We ran r2SCAN+rVV10 on trigonal Bi$_{2}$SbTe$_{3}$ [P$\bar{3}$m1] and found that its bulk modulus K is 32 GPa.

When trigonal Pd$_{2}$Se$_{3}$Tl [P$\bar{3}$m1] is calculated with GGA-PBEsol, the bulk modulus K is 38 GPa.

When hexagonal Al$_{5}$Co$_{2}$ [P6$_{3}$/mmc] is calculated with r²SCAN, the bulk modulus K is 139 GPa.

When orthorhombic Fe$_{3}$Rh$_{3}$Sn$_{2}$ [Pmmm] is calculated with r²SCAN, the bulk modulus K is 172 GPa.

When monoclinic BaP$_{2}$Si [C2/c] is calculated with r²SCAN, the bulk modulus K is 58 GPa.

When orthorhombic Bi$_{3}$GaPbZn [Imm2] is calculated with r2SCAN+rVV10, the bulk modulus K is 41 GPa.

When V2RuGe [Ama2] is calculated with r²SCAN, the bulk modulus K is 221 GPa.

When stannite Cu2CdGeSe4 [I-42m] is calculated with r2SCAN+rVV10, the bulk modulus K is 68 GPa.